Simulation summary

## Ba24AuIn15P32 in P1
HSEsol results
calculated energy gap including spin-orbit interaction: 0.54 eV
density: 4.90 g/cm3
ΔE vs. competing phases: 29 meV atom⁻¹

## W4PoTe11O48 in P-1
r²SCANh results
calculated energy gap including spin-orbit interaction: 2.60 eV
density: 6.87 g/cm3
ΔE vs. competing phases: 43 meV atom⁻¹

## Y6WMo5O18 in P21
r²SCAN+U results
calculated energy gap including spin-orbit interaction: 2.61 eV

## Mg16IrAs7N24 in Pm
r²SCANh results
calculated energy gap including spin-orbit interaction: 1.90 eV
density: 4.16 g/cm3
ΔE vs. competing phases: 53 meV atom⁻¹

## CdZn19Sn20N40 in P-4
hybrid DFT (HSE06) results
calculated energy gap including spin-orbit interaction: 1.22 eV
density: 6.57 g/cm3
ΔE vs. competing phases: 50 meV atom⁻¹

## K8FeSb7S16 in C2
hybrid DFT (HSE06) results
calculated energy gap including spin-orbit interaction: 1.85 eV

## Ca24Sn3XeO32 in P4/mmm
r²SCANh results
calculated energy gap including spin-orbit interaction: 2.39 eV
density: 3.74 g/cm3
ΔE vs. competing phases: 108 meV atom⁻¹

## Cs12Mg11OsCl36 in P-31m
hybrid DFT (HSE06) results
calculated energy gap including spin-orbit interaction: 3.57 eV

## Cs4Rb8Cu12V7SbO32 in R3m
hybrid DFT (HSE06) results
calculated energy gap including spin-orbit interaction: 3.30 eV

## Sr3B2N4 in Pm-3m
hybrid DFT (HSE06) results
calculated energy gap including spin-orbit interaction: 3.06 eV

## Zn8Be8Ge15RuN32 in P-4
B3LYP results
calculated energy gap including spin-orbit interaction: 2.44 eV
density: 5.50 g/cm3
ΔE vs. competing phases: 80 meV atom⁻¹

## Ca17CuMo5ReO36 in P1
hybrid DFT (HSE06) results
calculated energy gap including spin-orbit interaction: 1.99 eV